DFT results

[r2SCAN+rVV10] Sr2HgAs2 (Cmc21), (010) surface: surface energy = 0.83 J/m²
[DFT-r2SCAN] orthorhombic Ni₂CrWO₈ (Pmma, #51), (210) face: surface energy = 0.56 J/m²